## CoPtSe4, neutral Se antisite on the Co site (Se(Co)) in a sheet, 36 atoms/cell
N12 results
work function φ: 5.0 eV

## Ti2ZnAl3, film with its surfaces parallel to the (100) planes, about 8 Å thick, orientation given in the ordered crystal's axes, with gallium in place of the outermost aluminum
TM results
work function φ: 4.2 eV